Simulation summary

- GeSb2SeTe3 (space group Cm): rev-vdW-DF2 (remark: doubtful: the gap is so narrow that the bands may be inverted) electron effective mass 0.13 m₀
- Zn2CdHgSe4 (space group P-42m): r2SCAN electron effective mass 0.07 m₀
- Zr2SSe3 (space group Cm): rev-vdW-DF2 (remark: doubtful) electron effective mass 0.46 m₀
- Mg2TiGeO6 (space group R3): PBE electron effective mass 1.35 m₀
- GeSb2Se4 (space group R3m): r2SCAN+rVV10 (remark: doubtful) electron effective mass 0.17 m₀
- β-quartz GeO2 (space group P6222): r2SCAN electron effective mass 0.39 m₀
- NaInS2 (space group R-3m): r2SCAN (remark: doubtful) electron effective mass 0.42 m₀
- CsKTe3 (space group Cmc21): PBE+D3 electron effective mass 0.63 m₀
- Sr2HfTiO6 (space group I4/m): PBEsol (remark: doubtful) electron effective mass 0.77 m₀
- Al4Sb2AsBi (space group I-42m): mBJ electron effective mass 0.11 m₀
- LaScNb2O8 (space group I-4): PBEsol (remark: doubtful) electron effective mass 4.34 m₀
- 1T-hafnium disulfide, two-dimensional crystal, 1 layer: PBE+D3(BJ) electron effective mass 0.41 m₀
- Cd2AsP3 (space group C2): PBEsol electron effective mass 0.28 m₀
- GaTeCl (space group Pnnm), two-dimensional crystal, 2 layers: r2SCAN+D3(BJ)-ATM electron effective mass 0.31 m₀
- MgCd3O4 (space group Cmc21): r2SCAN electron effective mass 0.19 m₀
- PtSTe, two-dimensional crystal: r2SCAN (remark: doubtful) electron effective mass 1.00 m₀